Sb2SiTe4 in R-3m, rhombohedral
functional: HSE06+D3
calculated band gap: 0.00 eV